First-principles data

1. KHg2Br4 (P1): r2SCAN+rVV10 energy above hull 46 meV/atom, cohesive energy 2.10 eV/atom, density 5.45 g/cm³, formation energy with spin-orbit coupling -0.903 eV/atom
2. rhombohedral IrPt$_4$ intermetallic (R$\bar{3}$m, rhombohedral): r2SCAN colour CIELAB (L*) 91, colour CIELAB (a*) 0.00, colour CIELAB (b*) 3, colour CIELAB (C*) 3
3. tetragonal ScMgZrPd intermetallic (P4mm, tetragonal): r2SCAN formation energy -0.39 eV per atom
4. trigonal sodium lithium osmium oxide Na$_2$Li$_2$OsO$_6$ (P$\bar{3}$1m, trigonal): r2SCAN mean Bader basin volume (Na) 8.1 Å³, mean Bader basin volume (Li) 2.7 Å³, mean Bader basin volume (Os) 8.8 Å³, mean Bader basin volume (O) 14.3 Å³
5. SiTe2 (Ibam): r2SCAN+rVV10 shifted to the HSE06 gap refractive index at long wavelengths 2.80, electronic permittivity 7.83, refractive index at 589 nm 3.27, birefringence at long wavelengths 0.435, birefringence at 589 nm 0.638, onset of direct absorption at 1 per μm 1.81 eV
6. monoclinic terbium molybdenum silicide Tb$_2$Mo$_3$Si$_4$ (P2$_1$/c, monoclinic): r2SCAN bulk modulus 164 GPa
7. Hf4VIr3 (I4/mmm): r2SCAN bulk modulus 190 GPa
8. orthorhombic LiCeSn$_2$ intermetallic (Cmcm, orthorhombic): r2SCAN calculated band gap 0.00 eV
9. tetragonal zinc manganese tin oxide ZnMnSnO$_4$ (P4$_1$22, tetragonal): r2SCAN+U shear modulus 52.3 GPa, Young's modulus 141 GPa, Poisson ratio 0.35, density 5.93 g/cm³, hydrostatic bulk modulus 154 GPa, universal anisotropy index 0.59
10. tetragonal CaMg$_3$Ag$_4$ intermetallic (P4/mmm, tetragonal): r2SCAN shear modulus 24.9 GPa, Young's modulus 65.5 GPa, Poisson ratio 0.31, density 5.68 g/cm³, hydrostatic bulk modulus 58.7 GPa, universal anisotropy index 1.1
11. monoclinic potassium barium mercury selenide K$_2$BaHg$_2$Se$_4$ (C2/m, monoclinic): r2SCAN+rVV10 shifted to the HSE06 gap refractive index at long wavelengths 2.47, electronic permittivity 6.08, refractive index at 589 nm 2.85, birefringence at long wavelengths 0.253, birefringence at 589 nm 0.487, onset of direct absorption at 1 per μm 1.66 eV
12. tetragonal V$_2$CoPd$_9$ intermetallic (P4/mmm, tetragonal): r2SCAN resistivity times mean free path along worst axis 29.0 ×10⁻¹⁶ Ω m²
13. tetragonal MnPd$_5$Ag$_2$ intermetallic (I4/mmm, tetragonal): r2SCAN mean Bader charge (Mn) 0.99 e, mean Bader charge (Pd) -0.24 e, mean Bader charge (Ag) 0.11 e
14. orthorhombic erbium rhenium boride Er$_2$ReB$_6$ (Pbam, orthorhombic): r2SCAN field gradient Vzz (Re) 10.6 ×10²¹ V/m², field gradient's asymmetry (Re) 0.24, quadrupole coupling size (Re) 497 MHz, highest NQR line (Re) 147 MHz
15. rhombohedral lithium cerium scandium selenide Li$_4$CeSc$_3$Se$_8$ (R$\bar{3}$m, rhombohedral): r2SCAN energy above hull 24 meV/atom, cohesive energy 4.49 eV/atom, density 4.44 g/cm³
16. tetragonal lithium lead tantalum oxide Li$_2$PbTa$_2$O$_7$ (I4/mmm, tetragonal): r2SCAN gap slope with pressure 17.2 meV/GPa, calculated gap slope with log volume -1.64 eV, calculated least direct gap slope with log volume 0.31 eV, hydrostatic bulk modulus 95.2 GPa
17. monoclinic TiTaNb$_2$Mo intermetallic (P2$_1$/m, monoclinic): r2SCAN resistivity times mean free path along worst axis 11.1 ×10⁻¹⁶ Ω m²
18. monoclinic magnesium cobalt niobium oxide Mg$_2$CoNb$_2$O$_8$ (C2/c, monoclinic): HSE06 calculated band gap 3.94 eV
19. NbW (Cmmm): r2SCAN unscreened plasma energy of free electrons 8.05 eV, lowest plasmon 10.60 eV, plasmonic quality −ε1/ε2 at 633 nm 0.16, sunlight absorbed by an opaque piece 33 %, daylight through a 10 nm film 18 %, width of hyperbolic range 0.00 eV
20. Rh4IrCu (C2/m): r2SCAN volume 13.5 Å³ per atom
21. rhombohedral RbBrO$_3$ (R3m, rhombohedral): r2SCAN quadrupole coupling size (Br) 344 MHz, highest NQR line (Br) 172 MHz, field gradient Vzz (O) 19.2 ×10²¹ V/m², field gradient's asymmetry (O) 0.07, quadrupole coupling size (O) 11.9 MHz, highest NQR line (O) 3.57 MHz
22. monoclinic Ba$_2$Au$_6$ZnBi intermetallic (C2/m, monoclinic): r2SCAN mean Bader charge (Ba) 1.40 e, mean Bader charge (Au) -0.54 e, mean Bader charge (Zn) 0.49 e, mean Bader charge (Bi) -0.04 e
23. orthorhombic nickel tin arsenide Ni$_4$SnAs$_3$ (Imm2, orthorhombic): r2SCAN elastic constant (C44) 76.3 GPa, elastic constant (C55) 41.4 GPa, elastic constant (C66) 72.4 GPa
24. monoclinic barium magnesium hydride Ba$_2$Mg$_3$H$_{10}$ (C2/m, monoclinic): r2SCAN gap slope with pressure 31.6 meV/GPa, calculated gap slope with log volume -1.29 eV, calculated least direct gap slope with log volume -0.55 eV, hydrostatic bulk modulus 40.8 GPa